Calculated properties

compound  symmetry  case  method  remark  result
Zr-Ag-Cd compound Zr₂AgCd  P4/mmm, No. 123  -  AM05  -  density of states within about 0.2 eV of the Fermi level 0.924 states/eV per atom; mean Fermi velocity 4.239 10⁵ m/s
CrSi2-type niobium digermanide  -  -  r2SCAN  -  lowest optical phonon at the zone centre (negative if imaginary) 101.0 cm⁻¹
Cu-Ni-Sn compound Cu₃Ni₃Sn₂  Fmmm, No. 69  (100) biaxial strain, ε = -1.5%  HSE06  -  volume 13.2 Å³/atom
W-Ir-Co compound W₂IrCo  Pmmm, No. 47  -  WC  -  density of states within about 0.2 eV of the Fermi level 0.571 states/eV per atom; mean Fermi velocity 4.741 10⁵ m/s
palladium aluminum oxide (PdAlO₂)  R-3m, No. 166  -  PBEsol  -  resistivity at 300 K 3.4 μΩ cm
Ba₂KOP  P4/mmm, No. 123  -  PBEsol0  -  calculated band gap 1.74 eV
Ta2WSi6  C222  -  PBEsol  -  lowest optical phonon at the zone centre (negative if imaginary) 123.0 cm⁻¹
AlGeTe  R-3m, No. 166  -  r2SCAN+D3(BJ)  -  hole mass (harmonic mean over directions) 0.286 m_e
ordered PdGe₀.₅Si₀.₅  Fm-3m, No. 225  -  r2SCAN  -  volume 14.8 Å³/atom
barium lanthanum oxide (BaLa₂O₂)  I4/mmm, No. 139  -  HSE06  without LO-TO splitting  highest zone-center phonon 374 cm-1
Zr-Zn-Ag compound ZrZnAg  I4mm, No. 107  -  PET-OMAD-S (machine-learned potential)  -  shear modulus (Hill average) 35.16 GPa; Young's modulus (Hill average) 95.01 GPa; elastic constant C11 120.8 GPa; elastic constant C12 97.25 GPa; elastic constant C13 96.33 GPa; elastic constant C33 137.5 GPa
CHf₂N₃Zr₂  Cmmm, No. 65  -  r2SCAN+SOC  -  calculated band gap 0.00 eV
triiron aluminide (Fe₃Al)  Fm-3m, No. 225  -  LDA  doubtful  volume 10.6 Å³/atom
titanium zinc cobalt nitride (Ti₄ZnCoN₂)  Amm2, No. 38  (010) biaxial strain, ε = +2.4%  r2SCAN  -  volume 12.4 Å³/atom
magnesium platinum palladium silicide (MgPtPdSi)  Pmmm, No. 47  -  r2SCAN  -  density of states within about 0.2 eV of the Fermi level 0.389 states/eV per atom; mean Fermi velocity 7.299 10⁵ m/s; Drude plasma energy (mean over directions) 6.973 eV; resistivity times mean free path, ρλ (mean over directions) 9.414 10⁻¹⁶ Ω m²
Ag₂H₂OS  Pmn2₁, No. 31  -  B3LYP  -  calculated band gap 2.25 eV